Relaxed structures from a DFT study of an ordered alloy with O on 1 of 8 N sites in AlN (P63mc); wurtzite structure, neutral Al8N7O cell of symmetry Cm, in shear on (10-10) along [-12-10]

They can include metastable forms, forms that only their symmetry keeps from distorting, and reference structures, such as a clean host or a free molecule. Many lattices were held, and may come from another functional.

The crystal with its guest (8 Al, 7 N and 1 O atoms, net moment 1 μB), relaxed in r2SCAN with the lattice free:
16
Lattice="5.0506 0 0 -0.0964 6.2066 0 -0.001 3.0837 5.3631" pbc="T T T"
N 4.345 1.527 0.903
Al 2.459 1.596 0.863
N 4.444 4.603 0.862
Al 2.519 4.647 0.956
O 1.606 6.33 1.712
N 1.859 3.08 1.793
Al 5.015 3.077 1.788
Al 4.791 6.173 1.8
Al 2.518 6.135 3.543
Al 2.543 3.103 3.565
N 4.451 3.074 3.582
N 4.442 6.194 3.629
N 1.858 4.623 4.477
Al 5.014 4.626 4.481
Al -0.002 7.741 4.467
N 1.91 7.729 4.474

The crystal with its guest (Al8N7O, net moment 0.9 μB), relaxed in r2SCAN with the lattice free:
{"group": "P3m1", "cell": {"a": 6.211, "c": 5.134}, "sites": [["Al", "1a", 0, 0, 0.07], ["Al", "1b", "1/3", "2/3", 0.5016], ["Al", "3d", 0.3437, 0.1719, 0.4998], ["Al", "3d", 0.5002, 0.0004, 0.003], ["N", "1b", "1/3", "2/3", 0.1275], ["N", "3d", 0.002, 0.501, 0.6283], ["N", "3d", 0.3475, 0.1737, 0.1312], ["O", "1a", 0, 0, 0.4981]]}

The crystal with its guest (Al8N7O), relaxed in r2SCAN with the lattice free:
{"group": "Cm", "cell": {"a": 10.775, "b": 6.199, "c": 5.054, "beta": 90.98}, "sites": [["Al", "2a", 0.1666, 0.5, 0.9998], ["Al", "2a", 0.1678, 0, 0.0383], ["Al", "2a", 0.3326, 0.5, 0.4912], ["Al", "2a", 0.3346, 0, 0.4851], ["Al", "4b", 0.0833, 0.2519, 0.5014], ["Al", "4b", 0.4183, 0.2504, 0.9912], ["N", "2a", 0.168, 0.5, 0.6224], ["N", "2a", 0.3345, 0.5, 0.1135], ["N", "2a", 0.3391, 0, 0.1063], ["N", "4b", 0.0831, 0.2533, 0.1248], ["N", "4b", 0.4167, 0.2508, 0.6137], ["O", "2a", 0.1541, 0, 0.6654]]}

The crystal with its guest (8 Al, 7 N and 1 O atoms, net moment 1 μB), relaxed in r2SCAN with its shear strain held at 1.4% and its other strains free:
16
Lattice="0.1694 5.0443 0 -3.0728 0.0993 5.3669 3.1791 0.0993 5.3669" pbc="T T T"
Al 0.101 2.523 1.789
N 0.165 4.42 1.805
N 0.123 1.949 3.589
Al 0.219 5.084 3.582
Al -1.428 2.575 4.473
Al 1.694 2.64 4.467
N -1.353 4.475 4.452
N 1.784 4.55 4.482
O -1.75 1.725 6.091
Al 1.66 0.174 6.265
N 1.702 2.076 6.268
Al -1.322 4.956 6.265
Al 0.225 2.809 7.182
N 0.299 4.719 7.192
N 0.17 2.129 8.942
Al 0.113 0.227 8.965

The crystal with its guest (8 Al, 7 N and 1 O atoms, net moment 1 μB), relaxed in r2SCAN with its shear strain held at 0.7% and its other strains free:
16
Lattice="0.1678 5.0452 0 -3.1106 0.0917 5.3623 3.1419 0.0917 5.3623" pbc="T T T"
Al 0.081 2.518 1.791
N 0.157 4.413 1.803
N 0.093 1.945 3.588
Al 0.19 5.081 3.579
N -1.385 4.478 4.444
Al -1.457 2.576 4.478
Al 1.662 2.634 4.464
N 1.755 4.544 4.475
O -1.791 1.719 6.102
Al 1.617 0.16 6.258
N 1.656 2.06 6.261
Al -1.367 4.948 6.259
Al 0.173 2.795 7.166
N 0.251 4.706 7.184
N 0.102 2.121 8.932
Al 0.048 0.217 8.954

The crystal with its guest (8 Al, 7 N and 1 O atoms, net moment 1 μB), relaxed in r2SCAN with its shear strain held at 0.35% and its other strains free:
16
Lattice="0.1671 5.045 0 -3.1308 0.0882 5.3595 3.1245 0.0882 5.3595" pbc="T T T"
Al 0.071 2.514 1.792
N 0.153 4.409 1.801
N 0.079 1.943 3.587
Al 0.176 5.079 3.577
N -1.401 4.477 4.44
Al -1.472 2.575 4.48
Al 1.648 2.632 4.461
N 1.741 4.541 4.472
O -1.816 1.716 6.105
Al 1.595 0.155 6.255
N 1.634 2.055 6.257
Al -1.391 4.944 6.255
Al 0.149 2.79 7.158
N 0.227 4.701 7.179
Al 0.017 0.212 8.949
N 0.069 2.117 8.925

The crystal with its guest (8 Al, 7 N and 1 O atoms, net moment 1 μB), relaxed in r2SCAN with the lattice free:
16
Lattice="5.0469 0 0 0.0002 6.1783 0 0.2087 3.0895 5.4282" pbc="T T T"
Al 2.527 1.542 0.907
N 4.427 1.561 0.91
Al 2.527 4.628 0.907
N 4.427 4.609 0.91
O 1.67 6.174 1.463
N 1.954 3.085 1.837
Al 5.09 3.085 1.825
Al 4.913 6.174 1.826
Al 2.698 3.085 3.617
N 4.61 3.085 3.646
Al 2.82 6.175 3.687
N 4.731 6.175 3.7
N 2.137 4.635 4.537
N 2.137 7.714 4.537
Al 0.235 4.62 4.554
Al 0.235 7.729 4.554

The crystal with its guest (8 Al, 7 N and 1 O atoms, net moment 1 μB), relaxed in r2SCAN with its shear strain held at 3.5% and its other strains free:
16
Lattice="0.1702 5.0405 0 -2.8586 0.1149 5.3933 3.3756 0.1149 5.3933" pbc="T T T"
Al 0.193 2.535 1.79
N 0.21 4.439 1.819
N 0.282 1.955 3.597
Al 0.365 5.087 3.598
Al -1.266 2.573 4.462
Al 1.856 2.649 4.495
N -1.189 4.463 4.488
N 1.933 4.56 4.514
O -1.496 1.742 6.077
Al 1.897 0.202 6.296
N 1.947 2.106 6.303
Al -1.075 4.978 6.296
N 0.551 4.742 7.234
Al 0.491 2.833 7.252
Al 0.462 0.242 9.014
N 0.531 2.139 8.997

The crystal with its guest (8 Al, 7 N and 1 O atoms, net moment 1 μB), relaxed in r2SCAN with its shear strain held at 7% and its other strains free:
16
Lattice="0.1765 5.0346 0 -2.6608 0.117 5.4203 3.5535 0.117 5.4203" pbc="T T T"
Al 0.268 2.535 1.796
N 0.263 4.44 1.833
N 0.428 1.951 3.603
Al 0.506 5.078 3.613
Al -1.112 2.567 4.467
Al 2.004 2.645 4.526
N -1.035 4.453 4.517
N 2.074 4.557 4.549
O -1.268 1.744 6.079
Al 2.114 0.207 6.33
N 2.176 2.111 6.335
Al -0.84 4.981 6.32
Al 0.744 2.836 7.31
N 0.785 4.744 7.28
N 0.864 2.135 9.047
Al 0.779 0.242 9.06

The crystal with its guest (8 Al, 7 N and 1 O atoms, net moment 1 μB), relaxed in r2SCAN with its shear strain held at 10.5% and its other strains free:
16
Lattice="0.1839 5.0266 0 -2.4576 0.116 5.4545 3.7258 0.116 5.4545" pbc="T T T"
Al 0.341 2.529 1.804
N 0.32 4.434 1.851
N 0.575 1.946 3.611
Al 0.647 5.067 3.629
Al -0.954 2.56 4.484
Al 2.15 2.639 4.568
N -0.879 4.442 4.552
N 2.211 4.55 4.592
O -1.037 1.74 6.092
Al 2.33 0.205 6.371
N 2.402 2.108 6.371
Al -0.6 4.977 6.35
N 1.021 4.74 7.339
Al 0.999 2.832 7.376
Al 1.096 0.238 9.117
N 1.196 2.13 9.104

The crystal with its guest (8 Al, 7 N and 1 O atoms, net moment 1 μB), relaxed in r2SCAN with its shear strain held at 14% and its other strains free:
16
Lattice="0.1917 5.0165 0 -2.2507 0.1156 5.4908 3.8943 0.1156 5.4908" pbc="T T T"
Al 0.417 2.524 1.813
N 0.376 4.428 1.871
N 0.722 1.941 3.616
Al 0.788 5.054 3.644
Al -0.794 2.553 4.502
Al 2.293 2.632 4.613
N -0.721 4.431 4.591
N 2.344 4.543 4.64
O -0.799 1.735 6.108
Al 2.543 0.204 6.415
N 2.627 2.105 6.408
Al -0.355 4.968 6.381
Al 1.254 2.827 7.444
N 1.258 4.735 7.406
Al 1.412 0.236 9.178
N 1.526 2.126 9.162

The crystal with its guest (8 Al, 7 N and 1 O atoms, net moment 1 μB), relaxed in r2SCAN with its shear strain held at 17.5% and its other strains free:
16
Lattice="0.2013 5.0052 0 -2.0397 0.1185 5.5274 4.0585 0.1185 5.5274" pbc="T T T"
Al 0.492 2.517 1.821
N 0.435 4.421 1.891
N 0.869 1.939 3.618
Al 0.93 5.042 3.656
Al -0.632 2.548 4.524
N -0.561 4.421 4.628
Al 2.434 2.628 4.661
N 2.475 4.539 4.693
O -0.553 1.732 6.125
N 2.85 2.105 6.443
Al -0.105 4.958 6.408
Al 2.755 0.207 6.46
Al 1.509 2.827 7.512
N 1.496 4.735 7.478
Al 1.727 0.239 9.239
N 1.856 2.128 9.218

The crystal with its guest (8 Al, 7 N and 1 O atoms, net moment 1 μB), relaxed in r2SCAN with its shear strain held at 21% and its other strains free:
16
Lattice="0.2099 4.9897 0 -1.8253 0.1205 5.5638 4.2192 0.1205 5.5638" pbc="T T T"
Al 0.565 2.507 1.824
N 0.497 4.408 1.912
N 1.015 1.936 3.613
Al 1.072 5.026 3.664
Al -0.469 2.541 4.546
Al 2.57 2.621 4.713
N -0.403 4.412 4.662
N 2.599 4.533 4.754
O -0.301 1.724 6.141
Al 0.152 4.935 6.432
Al 2.967 0.207 6.51
N 3.071 2.101 6.477
Al 1.764 2.824 7.577
N 1.734 4.73 7.558
Al 2.04 0.242 9.303
N 2.18 2.13 9.271

The crystal with its guest (8 Al, 7 N and 1 O atoms, net moment 1 μB), relaxed in r2SCAN with its shear strain held at 24.5% and its other strains free:
16
Lattice="0.2195 4.9722 0 -1.6034 0.1286 5.5938 4.3721 0.1286 5.5938" pbc="T T T"
Al 0.64 2.496 1.815
N 0.566 4.396 1.913
N 1.166 1.941 3.589
Al 1.221 5.01 3.645
Al -0.302 2.537 4.553
N -0.239 4.404 4.678
Al 2.696 2.622 4.778
N 2.705 4.537 4.829
O -0.034 1.719 6.137
Al 0.43 4.909 6.425
N 3.288 2.106 6.517
Al 3.173 0.215 6.565
Al 2.011 2.829 7.647
N 1.968 4.732 7.652
N 2.496 2.141 9.323
Al 2.348 0.255 9.372

The crystal with its guest (8 Al, 7 N and 1 O atoms, net moment 1 μB), relaxed in r2SCAN with its shear strain held at 22.61% and its other strains free:
16
Lattice="0.2156 4.9819 0 -1.7233 0.1233 5.5794 4.2897 0.1233 5.5794" pbc="T T T"
Al 0.601 2.502 1.822
N 0.528 4.402 1.915
N 1.085 1.938 3.606
Al 1.141 5.019 3.659
Al -0.392 2.539 4.551
Al 2.63 2.621 4.743
N -0.327 4.408 4.673
N 2.65 4.534 4.788
O -0.178 1.72 6.141
Al 0.279 4.923 6.434
Al 3.061 0.21 6.536
N 3.173 2.102 6.496
Al 1.88 2.825 7.61
N 1.843 4.73 7.601
Al 2.182 0.246 9.336
N 2.327 2.133 9.296

The crystal with its guest (Al8N7O), relaxed in PBEsol with the lattice free:
{"group": "P3m1", "cell": {"a": 6.234, "c": 5.06}, "sites": [["Al", "1a", 0, 0, 0.5072], ["Al", "1c", "2/3", "1/3", 0.9693], ["Al", "3d", 0.0039, 0.5019, 0.5015], ["Al", "3d", 0.1672, 0.3343, 0.0037], ["N", "1a", 0, 0, 0.8852], ["N", "3d", 0.0041, 0.5021, 0.8791], ["N", "3d", 0.1657, 0.3314, 0.3817], ["O", "1c", "2/3", "1/3", 0.349]]}

The crystal with its guest (8 Al, 7 N and 1 O atoms), relaxed in PBEsol with its shear strain held at 1.4% and its other strains free:
16
Lattice="0.0023 5.0595 0 -3.0407 0 5.4006 3.1921 0 5.4006" pbc="T T T"
Al 0.009 2.536 1.805
N 0.003 4.447 1.808
Al 0.05 0.018 3.593
N 0.068 1.931 3.601
Al -1.497 2.537 4.476
Al 1.621 2.566 4.497
N -1.498 4.448 4.475
N 1.618 4.479 4.497
Al 1.651 0.019 6.302
O -1.464 1.766 6.296
N 1.656 1.931 6.286
Al -1.463 4.904 6.297
Al 0.121 2.538 7.21
N 0.118 4.448 7.209
Al 0.135 0.019 8.994
N 0.126 1.931 9.003

The crystal with its guest (8 Al, 7 N and 1 O atoms), relaxed in PBEsol with its shear strain held at 3.5% and its other strains free:
16
Lattice="0.0033 5.0579 0 -2.9248 -0.0002 5.4056 3.3029 -0.0002 5.4056" pbc="T T T"
Al 0.047 2.536 1.804
N 0.032 4.447 1.811
Al 0.129 0.018 3.596
N 0.153 1.931 3.601
Al -1.409 2.536 4.48
Al 1.71 2.565 4.502
N -1.413 4.446 4.481
N 1.701 4.477 4.503
Al 1.786 0.018 6.307
O -1.319 1.766 6.3
N 1.798 1.93 6.291
Al -1.324 4.903 6.302
Al 0.272 2.537 7.221
N 0.259 4.445 7.217
Al 0.327 0.018 9.002
N 0.324 1.929 9.01

The crystal with its guest (8 Al, 7 N and 1 O atoms), relaxed in PBEsol with its shear strain held at 7% and its other strains free:
16
Lattice="0.0046 5.0514 0 -2.7259 -0.0042 5.4249 3.482 -0.0042 5.4249" pbc="T T T"
Al 0.107 2.531 1.807
N 0.08 4.443 1.824
Al 0.261 0.016 3.607
N 0.294 1.93 3.606
Al -1.26 2.529 4.497
Al 1.856 2.556 4.519
N -1.267 4.44 4.504
N 1.836 4.468 4.526
Al 2.007 0.011 6.328
O -1.073 1.764 6.32
N 2.031 1.922 6.306
Al -1.089 4.895 6.322
N 0.494 4.431 7.248
Al 0.524 2.525 7.255
Al 0.648 0.009 9.032
N 0.655 1.918 9.037

The crystal with its guest (8 Al, 7 N and 1 O atoms), relaxed in PBEsol with its shear strain held at 10.5% and its other strains free:
16
Lattice="0.0055 5.0409 0 -2.5225 -0.0114 5.4532 3.6565 -0.0114 5.4532" pbc="T T T"
Al 0.167 2.521 1.816
N 0.129 4.433 1.841
Al 0.394 0.009 3.622
N 0.435 1.923 3.614
Al -1.109 2.519 4.52
Al 1.999 2.541 4.547
N -1.119 4.429 4.538
N 1.969 4.453 4.559
N 2.262 1.908 6.329
Al 2.227 -0.003 6.357
O -0.823 1.762 6.351
Al -0.852 4.884 6.35
Al 0.776 2.505 7.302
N 0.727 4.409 7.294
Al 0.968 -0.005 9.076
N 0.985 1.901 9.074

The crystal with its guest (8 Al, 7 N and 1 O atoms), relaxed in PBEsol with its shear strain held at 14% and its other strains free:
16
Lattice="0.0115 5.021 0 -2.3144 -0.0218 5.4921 3.8264 -0.0218 5.4921" pbc="T T T"
Al 0.223 2.501 1.834
N 0.188 4.412 1.864
Al 0.528 -0.004 3.644
N 0.577 1.909 3.627
Al -0.955 2.5 4.549
Al 2.14 2.514 4.584
N -0.965 4.409 4.587
N 2.105 4.424 4.603
Al 2.446 -0.024 6.394
O -0.572 1.768 6.396
N 2.493 1.885 6.361
Al -0.605 4.87 6.39
Al 1.03 2.477 7.364
N 0.965 4.377 7.356
Al 1.288 -0.028 9.135
N 1.317 1.876 9.124
